{"compound": "HfAgTlSe2S", "space_group": "P2_1/m, no. 11", "method": "r2SCAN+rVV10", "n(Se 4p) per atom summed over filled states": 4.6, "DOS-weighted average of E − E_VBM over occupied Se 4p states [eV]": -2.74, "n(S 3p) per atom summed over filled states": 4.6, "DOS-weighted average of E − E_VBM over occupied S 3p states [eV]": -3.39}
{"compound": "LuPbF5", "space_group": "C2/c, no. 15", "method": "r²SCAN", "n(Lu 4f) per atom summed over filled states": 14, "DOS-weighted average of E − E_VBM over occupied Lu 4f states [eV]": -0.84, "n(F 2p) per atom summed over filled states": 5.6, "DOS-weighted average of E − E_VBM over occupied F 2p states [eV]": -2.46}
{"compound": "MnZnSb", "space_group": "P21/m", "method": "r²SCAN", "n(Sb 5p) per atom summed over filled states": 4.2, "antimony 5p band centre (filled states only, Fermi level at zero) [eV]": -3.58}
{"compound": "Sc6Ni5Al", "space_group": "Cmmm", "method": "r²SCAN", "n(Sc 3d) per atom summed over filled states": 1.9, "scandium 3d band centre (filled states only, Fermi level at zero) [eV]": -2.06, "n(Ni 3d) per atom summed over filled states": 8.9, "nickel 3d band centre (filled states only, Fermi level at zero) [eV]": -2.03, "n(Al 3p) per atom summed over filled states": 2.7, "aluminum 3p band centre (filled states only, Fermi level at zero) [eV]": -2.47}
{"compound": "C16H19I3N2", "space_group": "C2/m", "method": "r2SCAN+rVV10", "n(I 5p) per atom summed over filled states": 5.2, "DOS-weighted average of E − E_VBM over occupied I 5p states [eV]": -1.96}
{"compound": "Ga4Sb2O9", "space_group": "Pbam, no. 55", "method": "r²SCAN", "n(Ga 4s) per atom summed over filled states": 0.5, "DOS-weighted average of E − E_VBM over occupied Ga 4s states [eV]": -6.20, "n(Ga 4p) per atom summed over filled states": 0.8, "DOS-weighted average of E − E_VBM over occupied Ga 4p states [eV]": -3.93, "n(Sb 5s) per atom summed over filled states": 1.5, "DOS-weighted average of E − E_VBM over occupied Sb 5s states [eV]": -5.90}
{"compound": "IrScGe", "space_group": "P-62m, no. 189", "method": "r²SCAN", "n(Sc 3d) per atom summed over filled states": 1.9, "scandium 3d band centre (filled states only, Fermi level at zero) [eV]": -2.43, "n(Ir 5d) per atom summed over filled states": 8.1, "iridium 5d band centre (filled states only, Fermi level at zero) [eV]": -3.12, "n(Ge 4s) per atom summed over filled states": 1.4, "germanium 4s band centre (filled states only, Fermi level at zero) [eV]": -9.64}
{"compound": "CeCaNaCl6", "space_group": "P-31c, no. 163", "method": "r2SCAN+U", "n(Ce 5d) per atom summed over filled states": 1.5, "n(Ce 4f) per atom summed over filled states": 1.2, "DOS-weighted average of E − E_VBM over occupied Ce 4f states [eV]": -0.22, "n(Cl 3p) per atom summed over filled states": 5.6, "DOS-weighted average of E − E_VBM over occupied Cl 3p states [eV]": -2.99}
{"compound": "Ca8As5At", "space_group": "I-4, no. 82", "method": "r2SCAN+rVV10", "n(As 4s) per atom summed over filled states": 1.8, "DOS-weighted average of E − E_VBM over occupied As 4s states [eV]": -9.50, "n(As 4p) per atom summed over filled states": 5.0, "DOS-weighted average of E − E_VBM over occupied As 4p states [eV]": -1.38, "n(At 6p) per atom summed over filled states": 5.6, "DOS-weighted average of E − E_VBM over occupied At 6p states [eV]": -4.57}
{"compound": "BaMgIn2Sn", "space_group": "Imm2", "method": "r²SCAN", "n(Ba 5p) per atom summed over filled states": 6.0, "barium 5p band centre (filled states only, Fermi level at zero) [eV]": -14.39, "n(In 5s) per atom summed over filled states": 1.2, "indium 5s band centre (filled states only, Fermi level at zero) [eV]": -6.09, "n(In 5p) per atom summed over filled states": 2.6, "indium 5p band centre (filled states only, Fermi level at zero) [eV]": -2.88}
{"compound": "IrTl2NaF6", "space_group": "Fm-3m, no. 225", "method": "r²SCAN", "n(Tl 6s) per atom summed over filled states": 1.9, "DOS-weighted average of E − E_VBM over occupied Tl 6s states [eV]": -3.75, "n(Tl 6p) per atom summed over filled states": 0.4, "DOS-weighted average of E − E_VBM over occupied Tl 6p states [eV]": -5.10, "n(Ir 5d) per atom summed over filled states": 7.0, "DOS-weighted average of E − E_VBM over occupied Ir 5d states [eV]": -1.81}
{"compound": "NiCoYSi2", "space_group": "I-4m2, no. 119", "method": "r²SCAN", "n(Si 3p) per atom summed over filled states": 3.1, "silicon 3p band centre (filled states only, Fermi level at zero) [eV]": -3.64}
{"compound": "Cu2AuSi", "space_group": "Pnma", "method": "r²SCAN", "n(Cu 3d) per atom summed over filled states": 9.8, "copper 3d band centre (filled states only, Fermi level at zero) [eV]": -3.39, "n(Au 5d) per atom summed over filled states": 9.6, "gold 5d band centre (filled states only, Fermi level at zero) [eV]": -5.36, "n(Si 3p) per atom summed over filled states": 3.5, "silicon 3p band centre (filled states only, Fermi level at zero) [eV]": -4.46}
{"compound": "Zn4WNb", "space_group": "F-43m, no. 216", "method": "r²SCAN", "n(Nb 4d) per atom summed over filled states": 4.8, "niobium 4d band centre (filled states only, Fermi level at zero) [eV]": -2.03, "n(W 5d) per atom summed over filled states": 5.5, "tungsten 5d band centre (filled states only, Fermi level at zero) [eV]": -1.81, "n(Zn 3d) per atom summed over filled states": 9.9, "zinc 3d band centre (filled states only, Fermi level at zero) [eV]": -7.64}
{"compound": "Hf2PtAg3", "space_group": "P4mm", "method": "r²SCAN", "n(Hf 5d) per atom summed over filled states": 3.1, "hafnium 5d band centre (filled states only, Fermi level at zero) [eV]": -2.80, "n(Pt 5d) per atom summed over filled states": 8.9, "platinum 5d band centre (filled states only, Fermi level at zero) [eV]": -3.75, "n(Ag 4d) per atom summed over filled states": 9.7, "silver 4d band centre (filled states only, Fermi level at zero) [eV]": -5.65}
{"compound": "PuNiTlS3", "space_group": "Cmcm, no. 63", "method": "r²SCAN", "n(Tl 6s) per atom summed over filled states": 1.9, "thallium 6s band centre (filled states only, Fermi level at zero) [eV]": -4.89, "n(Tl 6p) per atom summed over filled states": 0.8, "n(Ni 3d) per atom summed over filled states": 8.6, "nickel 3d band centre (filled states only, Fermi level at zero) [eV]": -2.17, "n(Pu 6d) per atom summed over filled states": 2.4}
{"compound": "MoTl2RbF6", "space_group": "P2_1/c, no. 14", "method": "r2SCAN+U", "n(Rb 4p) per atom summed over filled states": 5.9, "DOS-weighted average of E − E_VBM over occupied Rb 4p states [eV]": -9.71, "n(Tl 6s) per atom summed over filled states": 1.9, "DOS-weighted average of E − E_VBM over occupied Tl 6s states [eV]": -3.55, "n(Tl 6p) per atom summed over filled states": 0.4, "DOS-weighted average of E − E_VBM over occupied Tl 6p states [eV]": -4.22}
{"compound": "Sn3InIr4Sr2", "space_group": "P-4m2, no. 115", "method": "r²SCAN", "n(Sn 5s) per atom summed over filled states": 1.4, "tin 5s band centre (filled states only, Fermi level at zero) [eV]": -8.08, "n(Sn 5p) per atom summed over filled states": 2.8, "tin 5p band centre (filled states only, Fermi level at zero) [eV]": -3.52}
{"compound": "GaZnCuIr", "space_group": "F-43m, no. 216", "method": "r²SCAN", "n(Ga 4s) per atom summed over filled states": 1.3, "gallium 4s band centre (filled states only, Fermi level at zero) [eV]": -7.99, "n(Ga 4p) per atom summed over filled states": 2.7, "gallium 4p band centre (filled states only, Fermi level at zero) [eV]": -4.65}
{"compound": "FrRb2Br3", "space_group": "P-3m1", "method": "r2SCAN+rVV10", "n(Rb 4p) per atom summed over filled states": 6.0, "DOS-weighted average of E − E_VBM over occupied Rb 4p states [eV]": -8.71, "n(Br 4p) per atom summed over filled states": 5.8, "DOS-weighted average of E − E_VBM over occupied Br 4p states [eV]": -0.35}
{"compound": "La2SiO4CN2", "space_group": "P2_1/c, no. 14", "method": "r²SCAN", "n(La 5d) per atom summed over filled states": 1.1, "DOS-weighted average of E − E_VBM over occupied La 5d states [eV]": -3.42, "n(La 4f) per atom summed over filled states": 0.2, "DOS-weighted average of E − E_VBM over occupied La 4f states [eV]": -2.35, "n(Si 3p) per atom summed over filled states": 0.8, "DOS-weighted average of E − E_VBM over occupied Si 3p states [eV]": -4.52}
{"compound": "AuMnHf2", "space_group": "P4/mmm, no. 123", "method": "r²SCAN", "n(Hf 5d) per atom summed over filled states": 3.1, "hafnium 5d band centre (filled states only, Fermi level at zero) [eV]": -2.31, "n(Mn 3d) per atom summed over filled states": 5.7, "manganese 3d band centre (filled states only, Fermi level at zero) [eV]": -2.46, "n(Au 5d) per atom summed over filled states": 9.5, "gold 5d band centre (filled states only, Fermi level at zero) [eV]": -5.45}
{"compound": "GdBa4SbO8", "space_group": "Cmmm, no. 65", "method": "r²SCAN", "n(Sb 5s) per atom summed over filled states": 0.7, "DOS-weighted average of E − E_VBM over occupied Sb 5s states [eV]": -7.89, "n(Sb 5p) per atom summed over filled states": 1.1, "DOS-weighted average of E − E_VBM over occupied Sb 5p states [eV]": -4.66, "n(O 2p) per atom summed over filled states": 5.2, "DOS-weighted average of E − E_VBM over occupied O 2p states [eV]": -2.01}
{"compound": "Pd7AsP2", "space_group": "I4/mmm, no. 139", "method": "r²SCAN", "n(Pd 4d) per atom summed over filled states": 9.2, "palladium 4d band centre (filled states only, Fermi level at zero) [eV]": -3.47, "n(As 4s) per atom summed over filled states": 1.8, "arsenic 4s band centre (filled states only, Fermi level at zero) [eV]": -11.02, "n(As 4p) per atom summed over filled states": 3.4, "arsenic 4p band centre (filled states only, Fermi level at zero) [eV]": -4.30}
{"compound": "TlRbSbF5", "space_group": "Cmcm, no. 63", "method": "r²SCAN", "n(Rb 4p) per atom summed over filled states": 6.0, "DOS-weighted average of E − E_VBM over occupied Rb 4p states [eV]": -8.92, "n(Tl 6s) per atom summed over filled states": 1.9, "DOS-weighted average of E − E_VBM over occupied Tl 6s states [eV]": -2.51, "n(Tl 6p) per atom summed over filled states": 0.4, "DOS-weighted average of E − E_VBM over occupied Tl 6p states [eV]": -3.32}
{"compound": "Ga2IrNi", "space_group": "P4/mmm, no. 123", "method": "r²SCAN", "n(Ga 4p) per atom summed over filled states": 2.3, "gallium 4p band centre (filled states only, Fermi level at zero) [eV]": -5.17}
{"compound": "Pd2Ni2TiHf2As4", "space_group": "Pm, no. 6", "method": "r²SCAN", "n(Hf 5d) per atom summed over filled states": 3.1, "hafnium 5d band centre (filled states only, Fermi level at zero) [eV]": -3.31, "n(Ti 3d) per atom summed over filled states": 2.9, "titanium 3d band centre (filled states only, Fermi level at zero) [eV]": -2.31, "n(Ni 3d) per atom summed over filled states": 8.9, "nickel 3d band centre (filled states only, Fermi level at zero) [eV]": -2.22}
{"compound": "Zr2Ru5GeB2", "space_group": "P4/mbm", "method": "r²SCAN", "n(Zr 4d) per atom summed over filled states": 2.8, "zirconium 4d band centre (filled states only, Fermi level at zero) [eV]": -2.76, "n(Ru 4d) per atom summed over filled states": 7.3, "ruthenium 4d band centre (filled states only, Fermi level at zero) [eV]": -2.65, "n(Ge 4s) per atom summed over filled states": 1.3, "germanium 4s band centre (filled states only, Fermi level at zero) [eV]": -9.65}
{"compound": "pyrochlore dysprosium stannate", "method": "r²SCAN", "n(O 2p) per atom summed over filled states": 5.0, "DOS-weighted average of E − E_VBM over occupied O 2p states [eV]": -2.09}
{"compound": "Sn6Co4Zr", "space_group": "I-42m, no. 121", "method": "r²SCAN", "n(Zr 4d) per atom summed over filled states": 3.0, "zirconium 4d band centre (filled states only, Fermi level at zero) [eV]": -2.48, "n(Co 3d) per atom summed over filled states": 8.1, "cobalt 3d band centre (filled states only, Fermi level at zero) [eV]": -1.87, "n(Sn 5s) per atom summed over filled states": 1.4, "tin 5s band centre (filled states only, Fermi level at zero) [eV]": -8.03}
{"compound": "V10BaO15", "space_group": "Cmce, no. 64", "method": "r2SCAN+U", "n(Ba 5p) per atom summed over filled states": 5.9, "DOS-weighted average of E − E_VBM over occupied Ba 5p states [eV]": -12.93, "n(V 3d) per atom summed over filled states": 3.2, "DOS-weighted average of E − E_VBM over occupied V 3d states [eV]": -2.47, "n(O 2p) per atom summed over filled states": 5.0, "DOS-weighted average of E − E_VBM over occupied O 2p states [eV]": -4.89}
{"compound": "C10H13NO2S", "space_group": "P-1, no. 2", "method": "r2SCAN+rVV10", "n(N 2p) per atom summed over filled states": 4.0, "DOS-weighted average of E − E_VBM over occupied N 2p states [eV]": -4.50, "n(S 3p) per atom summed over filled states": 1.5, "DOS-weighted average of E − E_VBM over occupied S 3p states [eV]": -7.02}